Computed values

With PBE0, we obtain for Mg<sub>3</sub>Al<sub>4</sub>Mo(HPO<sub>4</sub>)<sub>4</sub>(PO<sub>4</sub>)<sub>4</sub>·8H<sub>2</sub>O [P1] a volume of 11 Å³/atom.
Calculations on Y<sub>2</sub>InS [P6<sub>3</sub>/mmc] with r2SCAN yield a bulk modulus of 72 GPa.
With r2SCAN, we obtain for Sc<sub>3</sub>S<sub>4</sub> [P6<sub>3</sub>/m] (remark: the magnetic order is undecided) a magnetic moment of 0.0 Bohr magnetons per atom.
With r2SCAN, we obtain for SrAg<sub>8</sub>Al<sub>4</sub> [I4/mmm] a bulk modulus of 88 GPa.